First-principles data

Sc₂TeSe in R3̄m, no. 166 by HISS → calculated electronic band gap 0.00 eV
CaZnSi(112̄0) surface in P6₃/mmc, no. 194, 10.4 Å film by MS-B86bl → calculated electronic band gap 0.37 eV
BeZn₃Se₄ in R3m, no. 160 by HISS → calculated electronic band gap 3.22 eV
Ta₂Co₃ in Fdd2, no. 43 by rev-vdW-DF2 → calculated electronic band gap 0.00 eV
NaLiMnI₄ in I4̄, no. 82 by r²SCAN+rVV10 → calculated electronic band gap 3.15 eV
KPtO₆I(112̄0) surface in P312, no. 149, 5.2 Å film by HSE06 → calculated electronic band gap 2.83 eV
Ti₄IrRh(101) surface in P4/mmm, no. 123, 8.7 Å film by optB88-vdW → calculated electronic band gap 0.00 eV
FeSbSe(010) surface in P2₁/c, no. 14, 9.0 Å film by r²SCAN+rVV10 → calculated electronic band gap 0.00 eV
Na₂Ta₂SeS₃(112̄0) surface in P3m1, no. 156, 5.1 Å film by HISS (remark: doubtful: the run may have ended in a false, metastable or unconverged electronic or spin state) → calculated electronic band gap 0.31 eV
La₂PbI₂ in P3̄m1, no. 164, two-dimensional crystal, 1 layer by LDA → calculated electronic band gap 0.30 eV
LaFeSi₂ in Cmcm, no. 63 by PBEsol+SOC → calculated electronic band gap 0.00 eV
Ti3Ir2CuGaAl2 in Amm2, (010) surface, 12.4 Å film by HSE12s → calculated electronic band gap 0.00 eV
V₃Ru₄Ni(100) surface in I4/mmm, no. 139, 10.5 Å film by PBEsol → calculated electronic band gap 0.00 eV
W₂MoSe₃STe₂ in Cm, no. 8 by HSE06+D3 → calculated electronic band gap 1.33 eV
MgPb₃SnS₅(112̄0) surface in R3m, no. 160, 6.1 Å film by TASK → calculated electronic band gap 1.10 eV
HfZr₂TiS₈ in Pm, no. 6 by HSE06+D3 → calculated electronic band gap 1.45 eV
B₃AlNAs₂P in Amm2, no. 38 by PBEsol → calculated electronic band gap 0.00 eV
MoSi₂, (101)-oriented film, about 12 Å thick, with Al for the outermost Si by PBEsol+SOC → calculated electronic band gap 0.00 eV
Ca₆SeTe₅ in C2/m, no. 12 by HSE06 → calculated electronic band gap 2.39 eV
Ca₃Mg₂Ag(110) surface in P4/mmm, no. 123, 7.9 Å film by LDA → calculated electronic band gap 0.00 eV
BaCuBiAs(100) surface in P4/nmm, no. 129, 8.7 Å film by vdW-DF2 → calculated electronic band gap 0.00 eV
CsNa₂Bi(101̄0) surface in P3̄m1, no. 164, 9.7 Å film by HSE06 → calculated electronic band gap 0.16 eV
MnFe(112̄0) surface in P6̄m2, no. 187, 7.3 Å film by PBEsol (remark: doubtful) → calculated electronic band gap 0.00 eV
Mg₃Si₂ in P4/mbm, no. 127 by HSE06 → calculated electronic band gap 0.00 eV
Ac4Cd4AsP3O4 in I4mm by DD-r²SCANH → calculated electronic band gap 2.14 eV
AgTeI(010) surface in C2/m, no. 12, 4.2 Å film by HISS+SOC → calculated electronic band gap 0.85 eV
VPd₂NiGe₂(100) surface in P2₁/m, no. 11, 12.4 Å film by HSE06 → calculated electronic band gap 0.00 eV
HfNb₁₁(010) surface in Cmmm, no. 65, 7.0 Å film by HSE06 → calculated electronic band gap 0.00 eV
Ba₃AsClBr₂ in P4/mmm, no. 123 by HSE06 → calculated electronic band gap 1.58 eV
Sc₃As₂S, (101̄0)-oriented film, about 10 Å thick ({211} on the underlying cubic axes), with In for the outermost Sc by HSE06 → calculated electronic band gap 0.00 eV
Sc₂Pd₄ZnIn(101̄0) surface in R3̄m, no. 166, 5.2 Å film by HSE06 → calculated electronic band gap 0.00 eV
Hg3ZnS4 in Cm, (010) surface, 6.1 Å film by HISS+SOC → calculated electronic band gap 2.43 eV